According to rev-vdW-DF2, CH₂CH on Mo(111) has a closest C(ads)–Mo(surf) contact of 2.13 Å, a closest H(ads)–Mo(surf) contact of 2.15 Å, a longest intra-adsorbate C-H bond length of 1.14 Å and a C–C bond length in the adsorbate of 1.44 Å.